Computed values

Compound	Symmetry	System	Theory	Remark	Result
Y2MgGa2(211) slab	P4/mbm	-	PBEsol	-	work function 3.64 eV
Ag2CdGeS4(101) slab	I-4	-	r2SCAN	may be polar	surface energy 0.41 J/m2
Mg6IrTl2	P-62m	(10-11) surface	r2SCAN	-	surface energy 0.80 J/m2
RbMoO(PO4)Cl	P4/nmm	-	harmonic phonons (r²SCAN+U, with PBEsol+U's Born charges)	-	lowest optical phonon at Γ (negative if imaginary) by r2SCAN+U 15 cm⁻¹; highest phonon at Γ without the LO shift by r2SCAN+U 1139 cm⁻¹; lowest phonon among the waves that double the cell (negative if imaginary) by r2SCAN+U 15 cm⁻¹; most imaginary phonon (negative, or 0 if there is none) by r2SCAN+U 0 cm⁻¹; top of the phonon spectrum by r2SCAN+U 1167 cm⁻¹; mean phonon frequency by r2SCAN+U 397 cm⁻¹